Computed values

Compound  Symmetry  Case  Functional  Remark  Workfunction [eV]
CoFeSi4  #12  (0 0 1) surface plane, 19.3 Å film  DFT-PBEsol  doubtful  4.79
Hf2ZrMoC4  C2/m  (010) surface, 4.9 Å film  DFT-PBE  -  3.67